First-principles data

According to PBEsol, orthorhombic BaSi2 in Pnma, no. 62 (remark: doubtful) has a static dielectric constant ε_0 of 20.4.
At the PBEsol level, BaSnTeO6 in P-6c2 shows a static dielectric constant ε_0 of 9.5.
According to r²SCAN, Rb2CsTcO4 in I-4, no. 82 has a static dielectric constant ε_0 of 9.0.
According to r²SCAN, PbGe2Te3 in Cm, no. 8 (remark: doubtful) has a static dielectric constant ε_0 of 46.1.
According to r²SCAN, Sr2CdO2ClBr in I4mm, no. 107 has a static dielectric constant ε_0 of 18.6.
At the PBEsol level, Rb4ZnSb2 in R-3m, no. 166 (remark: doubtful) shows a static dielectric constant ε_0 of 8.4.
At the r²SCAN level, NaHClF in Pmn21, no. 31 shows a static dielectric constant ε_0 of 5.2.
At the PBEsol level, ordered In0.75Ga0.25Te0.25S0.75 in Pm, no. 6 (remark: doubtful) shows a static dielectric constant ε_0 of 25.0.
At the r2SCAN+D4 level, CdBiS2Br in C2/m, no. 12 shows a static dielectric constant ε_0 of 30.6.
At the r²SCAN level, RbHI2 in I4/mcm shows a static dielectric constant ε_0 of 8.6.
According to PBEsol, Cu4TiTe4 in I-42m (-0.75% uniaxial strain along [110]) (remark: doubtful) has a static dielectric constant ε_0 of 14.3.
According to r²SCAN, AlRhF6 in R-3, no. 148 has a static dielectric constant ε_0 of 5.0.
At the PBEsol level, ordered Ga0.625Al0.375P in R3m, no. 160 shows a static dielectric constant ε_0 of 11.8.
At the r2SCAN+D3(BJ)-ATM level, anatase (TiO2) (+1.5% shear strain between [001] and [100]) (remark: doubtful: the differences between the cells may be largely numerical noise or rounding) shows a static dielectric constant ε_0 of 45.1. When unstrained TiO2 (anatase, I41/amd) is measured, the static permittivity is 31 (average over directions).
At the r²SCAN level, SrTiO3 in R-3, no. 148 (+3% biaxial strain in the (10-10) plane, other dimensions held) shows a static dielectric constant ε_0 of 20.1. When unstrained SrTiO3 (Pm-3m) is measured, the static permittivity is 300 (microwave).
At the r²SCAN level, Li2CdSiSeS2Te in P1, no. 1 shows a static dielectric constant ε_0 of 8.3.
At the PBEsol level, Cs2HOCl in P21/m, no. 11 (on the lattice of Rb2HOCl) shows a static dielectric constant ε_0 of 6.9.
At the r2SCAN+D3(BJ)-ATM level, KNaS in P4/nmm shows a static dielectric constant ε_0 of 7.5.
According to PBEsol, Sr4AlGa3O10 in Fmm2 (on the lattice of Ca4AlGa3O10) has a static dielectric constant ε_0 of 10.1.
At the PBEsol level, Al2S2Se in Immm, no. 71 shows a static dielectric constant ε_0 of 24.2.
At the PBEsol level, Pb3SiO6 in R-3, no. 148 (remark: doubtful) shows a static dielectric constant ε_0 of 56.4.
At the r²SCAN level, LiAuC2 in P-6m2 shows a static dielectric constant ε_0 of 7.6.
At the PBEsol level, SrNbSbO6 in Cm, no. 8 (on the lattice of BaNbSbO6) shows a static dielectric constant ε_0 of 13.9.
According to r2SCAN+D3(BJ)-ATM, Li2SiS3 in Cmc21, no. 36 has a static dielectric constant ε_0 of 6.6.
At the PBEsol level, ordered Ga0.5Al0.5N in Pmm2, no. 25 shows a static dielectric constant ε_0 of 9.4.
According to PBEsol, CsLiSe in P4/nmm, no. 129 has a static dielectric constant ε_0 of 9.1.
At the r²SCAN level, Ti2Rh2SbAs in P-4m2 (remark: doubtful) shows a static dielectric constant ε_0 of 25.6.
According to PBEsol, MgGeAsP in I212121, no. 24 (remark: doubtful) has a static dielectric constant ε_0 of 13.2.
According to r2SCAN+D3(BJ), Sr2ScAuO6 in Fm-3m, no. 225 has a static dielectric constant ε_0 of 26.1.
At the LDA level, CaO (-1.6% uniaxial strain along [110]) shows a static dielectric constant ε_0 of 14.6. Experimentally, unstrained CaO (Fm-3m) has a static permittivity of 11.8 (ceramic, at 1 MHz).
At the r²SCAN level, scheelite LuNbO4 in I41/a, no. 88 (+1% biaxial strain in the (001) plane) shows a static dielectric constant ε_0 of 20.1. In the lab, unstrained LuNbO4 (C2/c) shows a static permittivity of 17.4 (ceramic, microwave frequency (GHz)).
According to r²SCAN, ordered Mg0.4Cd0.2Zn0.4S in I-4m2, no. 119 (+1.5% biaxial strain in the (001) plane) has a static dielectric constant ε_0 of 7.9.